{"compound": "Cu(dmap)2 adsorbed on Al-terminated θ-CuAl2(001) precovered with 15.9 Al per nm²", "system": "1.83 nm² cell, dmap: 1-dimethylamino-2-propoxide", "method": "rev-vdW-DF2", "remark": "an adsorbed state may be short-lived", "shortest bond from adsorbate Cu to surface Al [Å]": 2.44, "shortest bond from adsorbate O to surface Al [Å]": 1.77, "longest C-C bond length within the adsorbate [Å]": 1.53, "longest Cu-O bond length within the adsorbate [Å]": 2.18, "longest C-O bond length within the adsorbate [Å]": 1.43, "Cu-N bond length within the adsorbate [Å]": 2.12}